* (010)-oriented Mg2AgInS4 surface (space group Cm), 4.1 Å film: HSE06 surface energy 0.39 J/m2
* Ta2Si (space group Pnma): r²SCAN density of states within about 0.4 eV of the Fermi level 0.338 states/eV per atom
* MnNiP (space group P4/nmm): r²SCAN+rVV10 volume 12.3 Å³/atom
* MoAl (space group Fd-3m), (001) surface, 6.2 Å film: r²SCAN work function 3.96 eV
* (110)-oriented β-PtAl surface, 6.5 Å film: vdW-DF-cx density of states within about 0.2 eV of the Fermi level 0.418 states/eV per atom
* silicon (Si), (311) facet, 13.1 Å film, hydrogen-capped: LDA electron affinity 4.01 eV
* BaSn3O4 (space group P-62c), Bi on the Sn site, 1 in 12: AK13 net spin moment of the cell 0.995 μB, largest spin moment on one atom 0.373 μB
* Na3Ba3PBi2 (space group P-62m), (10-10) surface, 21.7 Å film: r²SCAN surface energy 0.61 J/m2